DFT results

r²SCAN+rVV10 with HSE06 band edges gives the Ti2AlC(0001)/AgLaOS(001) contact (remark: this method failed a lab check: a barrier's change between two metals on one substrate) an electron barrier of 0.02 eV and a hole barrier of 2.38 eV. r²SCAN+rVV10 predicts that the Ti3Ge(101)/ScAlN2(100) [wurtzite (11-20)] interface (remark: this method failed a lab check: work of separation) has a work of separation of 3.12 J/m².